Computed values

CsCl-type RhHf, r2SCAN structure | r²SCAN (remark: the lattice has imaginary phonons at 295 K in one or more functionals) | average Fermi velocity: 6.39 ×10⁵ m/s
Ga (gallium) (Cmcm, #63), r2SCAN structure, axes a < c < b | PBEsol (remark: the lattice has imaginary phonons at 295 K in one or more functionals) | average Fermi velocity: 15.9 ×10⁵ m/s